{"formula": "monoclinic zirconia", "case": "neutral V_O defect (3-fold site), 24-atom cell, Zr-rich growth conditions", "xc": "GGA-PBEsol", "remark": "doubtful: it includes the strain energy of another functional's geometry", "formation energy [eV]": 1.0}
{"formula": "rhombohedral Cl2 K1 Na1", "sg": "R3̄m", "case": "neutral V_Na defect, 28 atoms per supercell, pure elements as reference", "xc": "SevenNet-l3i5 (machine-learned potential)", "formation energy [eV]": 3.6}
{"formula": "TaNbAsP", "sg": "Imm2", "case": "neutral As-on-Ta antisite, 36-atom cell, from the pure elements", "xc": "PET-OMAD-S (machine-learned potential)", "formation energy [eV]": 3.0}
{"formula": "In4Te2SeS", "sg": "P3m1", "case": "neutral In-on-Se antisite, 32-atom cell, from the pure elements", "xc": "LDA", "remark": "doubtful: it includes the strain energy of another functional's geometry", "formation energy [eV]": 2.4}